We ran r2SCAN with HSE06 band edges on a native hydrogen interstitial in Na2CuH3 [Cmce] (chemical potentials set by the host's decomposition products) and found that its formation energy (E_F = E_g/2) is 1.43 eV.

We ran r²SCAN on a (010)-oriented surface of MgTa2S4 [Imm2] (Mg-terminated, with 2 S beneath, from the bulk band edges) and found that its conduction band minimum below the vacuum level is 3.55 eV.

We ran r2SCAN+rVV10 with HSE06 band edges on a tin-on-copper antisite defect in Cu2CdSnTe4 [I-42m] (at the chemical potential limit most favorable to the defect) (remark: further charges may be stable) and found that its formation energy (E_F = E_g/2) is 1.48 eV.

We ran r2SCAN+rVV10 with HSE06 band edges on a fluorine-for-selenium substitution in MgZnSe2 [Pmn21] (under growth conditions most conducive to the defect, on the 2a site at (0, 0.1, 0.62)) and found that its defect formation energy at the valence band maximum (q = +1) is -0.28 eV and its defect formation energy at the valence band maximum (q = -1) is 4.39 eV.